DFT results

- bare InAs(110) slab, recoil ejection of In from the surface, In bonded to 3 As atoms of the slab and 0.72 Å lower than the highest atom, initial velocity along the outward normal, 1.57 nm² supercell, T = 0 K: HSE06 on r2SCAN geometries (remark: not checked against measurements) frozen-atom removal energy (to take neutral In far away with every atom frozen) 5.46 eV
- amorphous Ga-Zn oxide (Ga:Zn = 5:1), Ga atom (bonded to 4 O; 3.15 Å from the defect) at interstitial H (charge +1; as a hydroxyl; nearest metals Ga at 2.3 Å, Ga at 2.4 Å, Ga at 2.7 Å, Ga at 2.9 Å and Ga at 3.1 Å): HSE06 on r2SCAN geometries (remark: such values missed their lab check; a learned potential made the glass) quadrupole coupling C_Q of ⁷¹Ga 17.9 MHz
- monoclinic ZrO2 in P21/c, O-site N complexed with Zr-site Si, charge +2, at a 3-fold site of O, C1 symmetry, atom: the defect's Si, with 4 O and 1 N as neighbours: r2SCAN meta-GGA single-atom (Einstein) wavenumber (stiffest axis, with all other atoms held) 581 cm-1, single-atom (Einstein) wavenumber (middle axis, with all other atoms held) 541 cm-1, single-atom (Einstein) wavenumber (softest axis, with all other atoms held) 536 cm-1
- alpha-Al2O3, Al-site Cr, charge -2, spin 5/2, about C3 symmetry, nucleus: O with 3 Al at 1.78 to 1.87 Å, 2.5 Å from the atom with the most spin, mean of 3 alike: HSE06 hybrid DFT net p spin on the atom (in its PAW sphere) 0.016 electrons